Simulation summary

| Formula | Symmetry | System | Functional | Remark | Isotropic ³¹P hyperfine coupling a [MHz] | Axial ³¹P hyperfine coupling b (A∥ = a + 2b) [MHz] |
|---|---|---|---|---|---|---|
| zinc-blende GaP | F-43m | vacancy of Ga, charge -2, spin 1/2, about C3v symmetry, nucleus: P with 3 Ga at 2.32 to 2.34 Å, 3.64 Å from the atom with the most spin, mean of 3 alike | PBEsol on HSE06 geometries | the isotropic part lacks core polarization; in a test radical the isotropic part was over 25% off the all-electron value | 62.8 | 13.4 |
| InP | - | phosphorus monovacancy (V_P), charge +2, spin 1/2, about C3v symmetry, nucleus: P with 4 In at 2.51 to 2.59 Å, 2.51 Å from the atom with the most spin, mean of 6 alike | DFT-HSE06 | this charge is never the stable one; the isotropic part lacks core polarization | 7.64 | 4.74 |